| Compound | Space group | Theory | Volume [Å³ per atom] |
|---|---|---|---|
| trigonal ordered Cs$_{0.5}$K$_{0.5}$ZnAs | P$\bar{3}$m1 | r²SCAN+rVV10 | 27.9 |
| monoclinic Ga$_3$BeNi$_7$Ti | P2/m | r²SCAN | 11.4 |
| Ni3GeSi5 | P3m1 | r²SCAN | 13.4 |
| rhombohedral Ag$_3$K$_2$CsP$_2$ | R$\bar{3}$m | r²SCAN+rVV10 | 26.9 |
| hexagonal Sc$_2$YN | P6$_3$/mmc | r²SCAN | 19.9 |
| rhombohedral Bi$_3$NaO$_6$ | R3 | r²SCANh | 15.0 |
| monoclinic CsHf$_6$C$_2$N$_4$F$_{21}$ | C2/m | r²SCANh | 15.9 |
| tetragonal ZrBa$_3$S$_5$ | P4/mmm | r²SCAN+rVV10 | 29.5 |